First-principles data

Task: estimate the EAM (force field) result for Al₃TiZr₂ (No. 194).
Answer: K_0 105 GPa

Task: estimate the PET-OMat-S (machine-learned potential) result for Ga2AlNP2 (I-4m2).
Answer: K_0 95 GPa

Task: estimate the rVV10 result for Pt₂TiS₅Se (No. 156).
Answer: K_0 47 GPa

Q: What does MACE-MPA-0 (machine-learned potential) give for PtCoFe (No. 107)?
A: The K_0 is 197 GPa.

Q: What does PBEsol give for Hf4AuZnC2 (P-6m2)?
A: The K_0 is 149 GPa.

Q: What does r2SCAN give for VTi₂Si₂Ge (No. 65)?
A: The K_0 is 146 GPa.

Task: estimate the PBEsol result for YLa₂O₃ (No. 164).
Answer: K_0 143 GPa

Task: estimate the SevenNet-l3i5 (machine-learned potential) result for Cr4AlGeC2 (P-6m2).
Answer: K_0 148 GPa

Task: estimate the PBEsol result for Cu₂Ag₃Co (No. 156).
Answer: K_0 145 GPa

Task: estimate the rVV10 result for AlGaS₃ (No. 36).
Answer: K_0 45 GPa

Task: estimate the PBEsol result for Pd2NiTe4 (C2/m).
Answer: K_0 95 GPa

Q: What does PET-MAD-S 1.6 (machine-learned potential) give for Na2ZnPH (P21/m)?
A: The K_0 is 35 GPa.

Q: What does r2SCAN give for PtNbGe (No. 62)?
A: The K_0 is 204 GPa.

Q: What does r2SCAN give for MgPtIn (F-43m)?
A: The K_0 is 92 GPa.

Task: estimate the PET-OMAD-S (machine-learned potential) result for NbTiSc₂Ge₂ (No. 115).
Answer: K_0 97 GPa

Task: estimate the PBEsol result for Ta2WMo3N4 (P4mm).
Answer: K_0 346 GPa

Task: estimate the PBEsol result for Ir₈ReMn (No. 83).
Answer: K_0 346 GPa

Q: What does SevenNet-l3i5 (machine-learned potential) give for Al₂AuAgO₄ (No. 12)?
A: The K_0 is 162 GPa.

Task: estimate the PET-OMAD-S (machine-learned potential) result for Zr₄Hf₄CN (No. 12).
Answer: K_0 112 GPa

Q: What does PBEsol give for ordered Ba₀.₇₅Sr₀.₂₅Se₀.₇₅Te₀.₂₅ (No. 71)?
A: The K_0 is 39 GPa.

Q: What does PET-OMat-S (machine-learned potential) give for VNbB (No. 139)?
A: The K_0 is 229 GPa.

Q: What does MACE-MPA-0 (machine-learned potential) give for Sn₂Ni₄Sm (No. 140)?
A: The K_0 is 116 GPa.

Task: estimate the r2SCAN result for InSc₂Si₂ (No. 127).
Answer: K_0 94 GPa

Task: estimate the r2SCAN result for Hf4Si3Ge (Pm-3m).
Answer: K_0 124 GPa

Task: estimate the MACE-MPA-0 (machine-learned potential) result for VMgGe (No. 129).
Answer: K_0 76 GPa

Q: What does r2SCAN give for KRb3Li4Te4 (I4mm)?
A: The K_0 is 20 GPa.

Q: What does PET-OMat-S (machine-learned potential) give for Sc₂Y₂La (No. 127)?
A: The K_0 is 38 GPa.

Q: What does r2SCAN give for GaAlCuAgSe₄ (No. 6)?
A: The K_0 is 64 GPa.

Task: estimate the PET-MAD-S 1.6 (machine-learned potential) result for MoTa₂N₃ (No. 26).
Answer: K_0 277 GPa

Q: What does PET-MAD-S 1.6 (machine-learned potential) give for Hf2Ti3CN4 (I4mm)?
A: The K_0 is 235 GPa.

Q: What does rVV10 give for B₃N₂As (No. 155)?
A: The K_0 is 57 GPa.

Task: estimate the PBEsol result for Ga₃Zn₃Hf (No. 166).
Answer: K_0 89 GPa